## H–Si(100)(2×1) with one Si–H bond per dimer atom, surface Si atom (bonded to H and 3 Si, and to Cu of the adsorbate; level with the adsorbate-free surface's top heavy atom) beside the adsorbed product of the step Si-H* + Cu(hfac)2 → Si-Cu(hfac)* + Hhfac, adsorbed at a surface density of 0.85 × 10¹⁴ per cm²
r2SCAN on r2SCAN+rVV10 geometries results
remark: the product may have lower forms
Bader charge of Si (ground state): 0.53 e
Bader charge of Si (with the core hole, counting its charge): -0.67 e

## carbon (Fd-3m), v<sub>C</sub>-O<sub>C</sub> complex, charge +1, spin 1/2, about Cs symmetry, nucleus: C with 4 C at 1.54 to 1.56 Å, 4.4 Å from the atom with the most spin
HSE results
remark: may be spin-contaminated
principal ¹³C hyperfine value (smallest in size): -16.6 MHz
principal ¹³C hyperfine value (middle in size): -16.8 MHz
principal ¹³C hyperfine value (largest in size): -27.1 MHz
core-polarization part of the isotropic ¹³C hyperfine coupling: 3.63 MHz

## interstitial oxygen near the interface between HfO<sub>2</sub> and Si(001), 7.8 Å into the Si from interface 2, the lower (001) face of Si against HfO2, bonded to 2 Si at charge 0, Fermi level at the VBM of Si, against O2 molecules
HISS results
remark: one site in one model; not converged with the cell's size; not checked against measurements
formation energy (charge 0): -3.02 eV

## corundum (aluminium oxide), Zn<sub>Al</sub>-Cl<sub>O</sub> complex, charge +1, spin 1/2, about C1 symmetry, nucleus: O with 4 Al at 1.88 to 2.05 Å, 2.39 Å from the atom with the most spin
HSE results
principal ¹⁷O hyperfine value (smallest in size): 2.31 MHz
principal ¹⁷O hyperfine value (middle in size): 2.46 MHz
principal ¹⁷O hyperfine value (largest in size): -91.2 MHz
core-polarization part of the isotropic ¹⁷O hyperfine coupling: 26.0 MHz

## La-substituted polar orthorhombic HfO<sub>2</sub> with La on 6.25% of cation sites and 1.56% of the O sites vacant to compensate it, (001) layer, +3% biaxial strain, one quasi-random Hf<sub>30</sub>La<sub>2</sub>O<sub>63</sub> structure, lowest polarization-inversion path found with no constraint on the path, 32 formula units
r2SCAN+rVV10 results
volume per cation site (at the transition state): 35.48 Å³
computed band gap (at the transition state): 4.00 eV

## (101) surface of α-cristobalite SiO<sub>2</sub> with 4.9 Q³ silanols/nm², band of the skeletal bend at CH bonded to two C and Hf (the lower in wavenumber of 2 such; 2 modes per cell) at the reacting site after the step O-Hf(C5H5)(NMe2)(OH)* + H2O → O-Hf(C5H5)(OH)2* + HNMe2 (earlier: HfCp(NMe2)3 binds at O-H and loses NMe2 as HNMe2, then H2O replaces the grafted group's NMe2 with OH, releasing HNMe2), computational cell 1.6 nm² in area
rev-vdW-DF2 results
remark: such values missed their lab check in r2SCAN+rVV10; the product may have lower forms
harmonic wavenumber (intensity-weighted mean): 607 cm-1

## amorphous In-Ga-Zn-O (In:Ga:Zn = 2:1:2), O atom (bonded to 2 In, 1 Ga and 1 Zn; 3.13 Å from the defect) at an O vacancy with one H 2.1 Å away (charge -1; as H on metal; the missing O was bonded to 3 In and 1 Zn; the metals nearest to the vacant site are Zn at 1.7 Å, In at 1.7 Å, In at 2.1 Å, In at 2.6 Å and Zn at 3.6 Å)
HSE06 on r2SCAN geometries results
remark: such values missed their lab check; a learned potential made the glass; it may ionize in a larger cell; metals trap two of the electrons, and in HSE06 such forms are almost never as stable as charge +1
quadrupole coupling C_Q of ¹⁷O: -3.58 MHz

## 5-layer stack of H-MoTe2 in AbA BcB CaC BcB AbA stacking, atomic planes listed from the bottom, A/B/C for anions and a/b/c for cations
optB86b-vdW results
remark: not checked against measurements
mean electrostatic potential at layer 2's atoms minus layer 1's (from the bottom): -46.8 mV
mean electrostatic potential at layer 3's atoms minus layer 2's (from the bottom): -52.8 mV
mean electrostatic potential at layer 4's atoms minus layer 3's (from the bottom): 52.8 mV
mean electrostatic potential at layer 5's atoms minus layer 4's (from the bottom): 46.8 mV

## gaseous FeCp2, name: bis(cyclopentadienyl)iron
binary-encounter-Bethe (BEB) theory on G0W0 levels//ωB97X-D3(BJ) results
remark: not checked against measurements
peak total electron-impact ionization cross section: 29.2 Å²
electron energy at the peak of the ionization cross section: 76 eV

## interstitial oxygen in amorphous indium gallium oxide (In:Ga = 1:1), site hosting a peroxo group at defect charge 0, one O having Ga and In neighbors at 2.00 and 2.16 Å respectively, its partner three In at 2.22, 2.34 and 2.53 Å
HSE results
remark: a learned potential made the glass; not checked against measurements, and a related check on crystals missed; a single hole may be bound too weakly; one site in one model; includes a lasting rearrangement of the glass
effective correlation energy U: -1.23 eV

## B4 zinc monoxide, v<sub>O</sub>-Na<sub>Zn</sub> complex, charge 0, spin 1/2, about Cs symmetry, nucleus: O with 4 Zn at 1.93 to 2.01 Å, 3.24 Å from the atom with the most spin, mean of 2 alike
r2SCAN on HSE06 geometries results
remark: this charge is never the stable one
quadrupole coupling eQVzz/h of ¹⁷O: -0.74 MHz
net spin on the atom (in its Voronoi cell): 0.031 electrons

## amorphous In-Zn oxide (In:Zn = 1:1), In atom (with a share of the trapped electrons; neighbours O at 2.08, 2.12, 2.47 and 2.56 Å; nearest metal Zn at 2.54 Å; 1.86 Å from the defect) at an O vacancy holding one H (charge -1; as H on metal; the missing O was bonded to 1 In and 2 Zn; nearest metals Zn at 1.7 Å, In at 1.9 Å, Zn at 2.0 Å, Zn at 3.1 Å and Zn at 3.4 Å)
LAK on r2SCAN geometries results
remark: such values missed their lab check, which had only other elements; a learned potential made the glass; it may ionize in a larger cell; metals trap two of the electrons, and in HSE06 such forms are almost never as stable as charge +1
quadrupole coupling C_Q of ¹¹⁵In: -457 MHz
field-gradient asymmetry η: 0.74